Calculated properties

| compound | symmetry | system | functional | remark | conduction-band effective mass [m₀] |
|---|---|---|---|---|---|
| Ge2H4O2SSe | Pc | - | r²SCAN+D3(BJ) | - | 0.69 |
| ordered Zn0.8Hg0.2Se0.2Te0.8 | P1 | +2.4% biaxial strain in the (001) plane, other dimensions held | r²SCAN | - | 0.08 |
| BaBiSbB2O7 | R3 | - | GGA-PBEsol | - | 0.60 |
| Fr2TeCl6 | Fm-3m | +2.4% biaxial strain in the (110) plane | LAK | doubtful | 0.68 |
| ZnAg2SiSe2Te2 | C2 | +2% uniaxial strain along [100] | r²SCAN | - | 0.11 |
| CaTiN2 | P3m1 | - | r²SCAN+rVV10 | - | 2.23 |
| beryllium oxide | P4_2/mnm | +2% biaxial strain in the (100) plane | r²SCAN | - | 0.56 |
| ZnMg3CsPAs2 | Pmm2 | - | TASK | - | 0.33 |
| PbCaK2Br6 | Fm-3m | - | SCAN | - | 0.46 |
| C10H10O4S2 | P-1 | at 2 GPa | SCAN | - | 1.46 |
| Zn3SrBa3Br14 | P31m | - | r²SCAN | - | 0.36 |
| BiAuO2 | P6_3/mmc | - | r²SCAN | - | 0.45 |
| BaSe | Pm-3m | - | HSE | - | 0.35 |
| C8H6N2O2Se4 | P-1 | - | r²SCAN+D3(BJ) | doubtful | 0.68 |
| C3H20N4S10 | Fmm2 | - | r²SCAN+D3(BJ) | - | 1.01 |
| carbon ditelluride | Pbcn | -1.2% biaxial strain in the (001) plane | r²SCAN+D3(BJ) | doubtful | 0.65 |
| C12H8O2S | C2/c | at 0.5 GPa | rVV10 | - | 3.34 |
| Sn3ZrLu4O14 | R-3m | on the lattice of Lu4Sn3GeO14 | r²SCAN | - | 0.43 |
| C10Cl4N4S4 | P21/c | - | SCAN+rVV10 | doubtful | 4.44 |
| Al5Sb3Se3 | Pmm2 | - | HSE | - | 0.24 |
| beta-acetonitrile (C2H3N) | - | at 4 GPa | r²SCAN+D3(BJ) | - | 0.93 |
| C24H56BiI9N4 | P-1 | - | HISS | doubtful: the cell may not be fully relaxed | 5.24 |
| ordered Sn0.5Ge0.5Sc2Se4 | R3m | - | GGA-PBEsol | - | 0.81 |
| ordered In0.25Al0.75Sb0.25As0.75 | P3m1 | - | GGA-PBEsol | - | 0.08 |
| Al4CoCdO8 | F-43m | - | GGA-PBEsol | - | 2.51 |
| In7GaSe4S4 | P3m1 | - | SCAN+rVV10 | - | 0.19 |
| Ag6AsPS6 | R3 | at 1 GPa | r²SCAN | - | 0.47 |
| ordered Sn0.1Ge0.1Si0.8 | Imm2 | - | GFN1-xTB (tight binding) | doubtful: the gap is so narrow that the bands may be inverted | 0.27 |
| ordered MgSe0.125Te0.875 | Fmm2 | +0.75% biaxial strain in the (100) plane | r²SCAN+D3(BJ) | - | 0.21 |
| Sc2Mg3O6 | R3m | - | optPBE-vdW | - | 0.80 |
| Al7As4Sb3 | R3 | - | r²SCAN | - | 0.33 |
| magnesium orthotitanate | P-3m1 | on the lattice of Mg2SiO4 | SCAN | - | 0.85 |